the study of adsorption in HSE06+D4 (starting from r2SCAN's structures) predicts that a Zr$_{4}$Zn$_{2}$N(111) slab (No. 227) (remark: on one of two sides that nearly tie) has an adsorption energy of OH by HSE06+D4 of -2.70 eV and an adsorption energy of H less that of OH by HSE06+D4 of 1.15 eV.
the study of adsorption in HSE06+D4 (starting from r2SCAN's structures) predicts that the (110) surface of La3Fe5O12 (Ia-3d) has an adsorption energy of OH by HSE06+D4 of -0.45 eV.
the study of adsorption in HSE06+D4 (starting from r2SCAN's structures) gives the (101) surface of NbBO4 (I41/amd) an adsorption energy of OH by HSE06+D4 of 2.216 eV.
the study of adsorption in HSE06+D4 (starting from r2SCAN's structures) predicts that the (0001) surface of SrBi2O6 (P-31m) (remark: at this coverage) has an adsorption energy of OH by HSE06+D4 of 2.54 eV.